crystal  space group  functional  remark  result
TiRhCo4  F-43m  MACE-MPA-0 (machine-learned potential)  -  enthalpy of formation -0.2 eV per atom
FeCo2Mg4  I4/mmm  r²SCAN  doubtful: it relaxed to a cell whose proportions differ from the given one's by over 8%  DOS near EF (about ±0.2 eV) 0.308 states/eV per atom; DOS spin polarization near EF -6.30 %; GH 39.25 GPa; E_Hill 97.89 GPa; c11 116.4 GPa; c12 21.11 GPa